Computed values

With MACE-MPA-0 (machine-learned potential), we obtain for $\mathrm{Nb_{Re}}$ (site 1 of 2) in MoReS$_{2}$Te$_{2}$ in P3m1, #156 (on 1 of 6 sublattice sites) (remark: doubtful: it includes the strain energy of another functional's geometry) a ΔE$_{sub}$ of -2.32 eV. Calculations on CuSn$_{4}$ in Ccce, #68 with r2SCAN-L yield a ΔE$_{f}$ of 0.12 eV per atom. With r2SCAN meta-GGA, we obtain for a CrZn$_{4}$(110) slab in I4/m, #87 (d$_{slab}$ = 12.6 Å) a magnetization M of 0.74 μB per atom. With r2SCAN meta-GGA, we obtain for ordered In$_{0.5}$Al$_{1.5}$O$_{3}$ in Cm, #8 a density ρ of 4.812 g/cm³, a ⟨d$_{NN}$⟩ of 1.853 Å, a unit cell dimension a of 11.20 Å, a b-axis lattice constant of 2.977 Å, a cell length c of 6.275 Å and a β (conventional cell) of 105.8 degrees. With HISS, we obtain for a CrRh$_{8}$(100) slab in I4/mmm, #139 (d$_{slab}$ = 8.0 Å) a DOS within ~0.2 eV of E$_{F}$ of 0.663 states/eV per atom. With HSE06 hybrid DFT, we obtain for the (010) surface of BaI2O6 in C2/c (7.9 Å film) a ⟨d$_{NN}$⟩ of 1.900 Å, a slab thickness between the outermost nuclei of 6.602 Å and a shortest interatomic contact of 1.784 Å. With PBEsol+DMFT, we obtain for inverse Heusler Mn$_{2}$CoSi in F$\bar{4}$3m, #216 a largest screened d-shell local moment in the paramagnetic phase of 2.768 Bohr magnetons and a maximum instantaneous local moment of a d shell of 3.098 Bohr magnetons. Calculations on neutral $\mathrm{V_{B}}$ in Ti$_{4}$BN$_{2}$ in Cmcm, #63 (42 atoms per supercell) with HSE06 hybrid DFT yield a DOS within ~0.4 eV of E$_{F}$ of 0.323 states/eV per atom. With DFT (PBEsol), we obtain for ZnInGaSnN$_{4}$ in Pm, #6 a Hill-averaged shear modulus G$_{H}$ of 66.53 GPa, a Young's modulus (Voigt–Reuss–Hill average) of 173.4 GPa, a maximum phonon frequency at Γ (simulation cell) of 652.9 cm^-1, a formation energy referenced to the Pmm2 phases of ZnGa$_{2}$SnN$_{4}$ and ZnIn$_{2}$SnN$_{4}$ of 5.764 meV/atom, a Voigt-Reuss-Hill Poisson ratio ν$_{VRH}$ of 0.303 and a longitudinal wave speed c$_{L}$ in a polycrystal of 5.992 km s⁻¹. Calculations on $\mathrm{Mg_{La}}$ in LaNi$_{2}$O$_{4}$ in C2/c, #15 (on 1 of 4 sublattice sites) with N12 yield a theoretical maximum bandgap in the neighbourhood of the Fermi energy of 0.450 eV and a theoretical HOMO-LUMO gap of 0.000 eV. With HSE06 hybrid DFT, we obtain for Ba$_{4}$Hf$_{3}$O$_{10}$ in I4/mmm, #139 a theoretical maximum bandgap in the neighbourhood of the Fermi energy of 5.159 eV and a theoretical HOMO-LUMO gap of 5.159 eV. With DFT (PBEsol), we obtain for V substituting for Ta in TaRe3S4Te4 in R3m (1 in 4) a DOS within ~0.4 eV of E$_{F}$ of 0.419 states/eV per atom. With HSE06 hybrid DFT, we obtain for Hf$_{2}$WAl$_{2}$Ga in C2/m, #12 a theoretical bandgap of 0.00 eV. Calculations on Zr$_{6}$RuIn$_{2}$ in P$\bar{6}$2m, #189 with DFT (PBEsol) yield a DOS within ~0.4 eV of E$_{F}$ of 1.101 states/eV per atom, a Hill-averaged shear modulus G$_{H}$ of 43.56 GPa, a Young's modulus (Voigt–Reuss–Hill average) of 115.5 GPa, a C11 of 170.7 GPa, a C12 of 92.88 GPa and a C13 of 77.05 GPa. Calculations on a Hf$_{5}$MoN$_{6}$(10$\bar{1}$0) slab in P$\bar{6}$2m, #189 (d$_{slab}$ = 4.6 Å) with DFT (PBEsol) yield a DOS within ~0.2 eV of E$_{F}$ of 0.659 states/eV per atom. With PET-MAD-S 1.6 (machine-learned potential), we obtain for FrNa2P in Pmmn a V/N of 32.2 A^3/atom. With HSE06 hybrid DFT, we obtain for the (100) surface of BaTiNiAs2 in I-4m2 (10.0 Å film) a magnetization M of 0.11 μB per atom. With DFT-LDA, we obtain for Ir$_{8}$Ni in I4/mmm, #139 a DOS within ~0.2 eV of E$_{F}$ of 1.113 states/eV per atom. Calculations on neutral $\mathrm{V_{Te}}$ (site 2 of 5) in Bi$_{2}$Sb$_{4}$Se$_{4}$Te$_{5}$ in P1, #1 (30 atoms per supercell) with DFT-LDA yield a theoretical HOMO-LUMO gap of 0.057 eV. With DFT (PBEsol), we obtain for neutral $\mathrm{V_{Sn}}$ in Mg$_{2}$YSnN in P4/mmm, #123 (30 atoms per supercell) a DOS within ~0.4 eV of E$_{F}$ of 0.203 states/eV per atom. Calculations on $\mathrm{Mn_{Fe}}$ (4-fold site) in CuFe$_{4}$NiO$_{8}$ in C2/m, #12 (Mn doping level: 12.5%) with r2SCAN meta-GGA (remark: doubtful) yield a unit cell dimension a of 10.23 Å, a b-axis lattice constant of 5.945 Å, a cell length c of 5.915 Å, an average of the 4 shortest interatomic distances from the doping site of 1.933 Å and a relative change in volume per atom of -0.136 %. Calculations on a (001)-oriented slab of Pd$_{4}$Au$_{3}$ (slab thickness ca. 10 Å, Miller indices {110} in the underlying cubic lattice, Ni substitution at the outermost Pd positions) with r2SCAN meta-GGA yield a DOS within ~0.2 eV of E$_{F}$ of 0.611 states/eV per atom, a spin polarization near the Fermi level of -53.48 % and a largest on-site spin moment of 1.059 Bohr magnetons. With HSE06 hybrid DFT, we obtain for $\mathrm{Mg_{Li}}$ in Cs$_{2}$LiPO$_{4}$ in Cmc2$_{1}$, #36 (on 1 of 4 sublattice sites) a unit cell dimension a of 5.824 Å, a b-axis lattice constant of 12.93 Å, a cell length c of 8.263 Å, an average of the 4 shortest interatomic distances from the doping site of 2.041 Å and a relative change in volume per atom of 6.870 %. Calculations on F substituting for O (3-fold site) in Sr2InSbO6 in C2/m (1 in 18) with HSE06 hybrid DFT (remark: doubtful: it includes the strain energy of another functional's geometry) yield a ΔE$_{sub}$ of 0.21 eV.